r2SCAN meta-GGA gives SiS2 (space group Pnnm) a mass per unit volume of 2.975 g/cm³, a mean distance to the closest neighbouring atom of 2.236 Å, an a-axis length of 5.356 Å, a unit-cell parameter b of 5.816 Å, a c-axis length of 3.304 Å and an average Si-site bond length (6 nearest neighbors) of 2.323 Å. In experiments on SiS2 (Ibam), the density is 2020 kg/m³ (298 K).

r2SCAN meta-GGA predicts that RuPb (space group Pm-3m) has a mass per unit volume of 14.11 g/cm³, a mean distance to the closest neighbouring atom of 2.867 Å, an a-axis length of 3.310 Å and an average Pb-site bond length (8 nearest neighbors) of 2.867 Å.

r2SCAN meta-GGA gives ordered SrSe0.4S0.4Te0.2 (space group Cm) a mass per unit volume of 4.230 g/cm³, a mean distance to the closest neighbouring atom of 3.045 Å, an a-axis length of 14.00 Å, a unit-cell parameter b of 6.301 Å, a c-axis length of 9.907 Å and a β angle of the conventional unit cell of 134.9 degrees.

r2SCAN meta-GGA predicts that Pb2TiSiO6 (space group P4/mmm) has a mass per unit volume of 8.650 g/cm³, a mean distance to the closest neighbouring atom of 2.014 Å, an a-axis length of 3.866 Å, a c-axis length of 7.530 Å and an average Si-site bond length (6 nearest neighbors) of 1.867 Å.

r2SCAN meta-GGA predicts that Zn3S2Se (space group Pmn21) has a mass per unit volume of 4.563 g/cm³, a mean distance to the closest neighbouring atom of 2.350 Å, an a-axis length of 3.876 Å, a unit-cell parameter b of 11.64 Å, a c-axis length of 5.471 Å and an average Zn-site bond length (4 nearest neighbors) of 2.374 Å.

r2SCAN meta-GGA gives Ca2ZnHgAs2 (space group Cm) a mass per unit volume of 5.667 g/cm³, a mean distance to the closest neighbouring atom of 2.717 Å, an average nearest-neighbor distance around Zn (CN = 4) of 2.600 Å and an average nearest-neighbor distance around Hg (CN = 4) of 2.799 Å.

r2SCAN meta-GGA predicts that rock-salt MgTe ((001) biaxial strain, ε = +1.5%) has a mass per unit volume of 4.703 g/cm³, a mean distance to the closest neighbouring atom of 2.947 Å, a d_min(Mg–first shell) of 2.947 Å, a longest Mg bond length in the first coordination shell of 3.017 Å and a (001) out-of-plane strain of -0.856 %. Measurements on unstrained MgTe (wurtzite, P63mc) find a density of 3.85 g/cm³.

r²SCAN+D3(BJ) predicts that AlNH2 (space group P3m1) has a mass per unit volume of 1.881 g/cm³, a mean distance to the closest neighbouring atom of 1.316 Å, an a-axis length of 3.126 Å, a c-axis length of 4.486 Å and an average Al-site bond length (first coordination sphere) of 1.604 Å.

r2SCAN meta-GGA gives Mg2SnO4 (space group Pbam) a mass per unit volume of 4.948 g/cm³, a mean distance to the closest neighbouring atom of 2.029 Å, an a-axis length of 5.148 Å, a unit-cell parameter b of 9.828 Å, a c-axis length of 3.069 Å and an average nearest-neighbor distance around Sn (CN = 6) of 2.067 Å. Experiment gives Mg2SnO4 (Fd-3m) a density of 4.74 g/cm³.

r2SCAN meta-GGA predicts that Pd6Te3Se (space group R3) has a mass per unit volume of 8.761 g/cm³, a mean distance to the closest neighbouring atom of 2.611 Å, an a-axis length of 6.722 Å, a c-axis length of 15.99 Å, an average nearest-neighbor distance around Te (CN = 6) of 2.674 Å and an average nearest-neighbor distance around Se (CN = 6) of 2.591 Å.

r2SCAN meta-GGA predicts that MoRh6Sn (space group P4/mmm) has a mass per unit volume of 11.89 g/cm³, a mean distance to the closest neighbouring atom of 2.685 Å, an a-axis length of 5.493 Å, a c-axis length of 3.853 Å and an average Sn-site bond length (12 nearest neighbors) of 2.774 Å.

r2SCAN meta-GGA predicts that W2IrCu (space group I4/mmm) has a mass per unit volume of 18.01 g/cm³, a mean distance to the closest neighbouring atom of 2.650 Å, an a-axis length of 3.748 Å, a c-axis length of 8.183 Å and an average Cu-site bond length (12 nearest neighbors) of 2.733 Å.